Simulation summary

| compound | space group | method | remark | result |
|---|---|---|---|---|
| PdGeS3 | C2/m, No. 12 | r²SCAN + SOC | The undoped crystal's own electrons and holes change the coefficient by 10 μV/K or more up to 10¹⁸ per cm³ at 900 K, and the second set's often at heavier doping and lower temperature too. Those values hang on the gap, and on giving electrons and holes the same relaxation time. r2SCAN usually makes a gap too narrow. HSE06 gives these bands a gap of 2.22 eV | intrinsic carrier conc. (T = 600 K) 3.3e+14 cm^-3 |
| Mg5BaSb4 | P-3m1, No. 164 | HSE06 + SOC | - | intrinsic carrier conc. (T = 300 K) 3.6e+13 cm^-3 |
| SnCd2SiAs4 | I-42m, No. 121 | HSE06 + SOC | - | intrinsic carrier conc. (T = 300 K) 1.3e+17 cm^-3; intrinsic carrier conc. (T = 600 K) 1.6e+18 cm^-3; intrinsic carrier conc. (T = 900 K) 7.5e+18 cm^-3 |
| BiAgSeS | P63mc, No. 186 | r²SCAN + SOC | The undoped crystal's own electrons and holes change the coefficient by 10 μV/K or more up to 10¹⁹ per cm³ at 600 K and up to 10²⁰ at 900 K, and the second set's often at heavier doping and lower temperature too. Those values, of which some even have their sign reversed, hang on the gap, and on giving electrons and holes the same relaxation time. r2SCAN usually makes a gap too narrow. HSE06 gives these bands a gap of 0.85 eV | intrinsic carrier conc. (T = 300 K) 3.5e+14 cm^-3 |
| cadmium diphosphide (CdP2) | Pna21, No. 33 | HSE06 + SOC | - | intrinsic carrier conc. (T = 900 K) 3.7e+14 cm^-3 |
| BaAu2SnS4 | C2221 | HSE06 + SOC | - | intrinsic carrier conc. (T = 600 K) 3.2e+13 cm^-3 |
| GaLa2N3 | C2/c, No. 15 | r²SCAN + SOC | - | intrinsic carrier conc. (T = 900 K) 8e+14 cm^-3 |
| WMoSe4 | P-3m1 | HSE06 + SOC | - | intrinsic carrier conc. (T = 600 K) 4.9e+14 cm^-3 |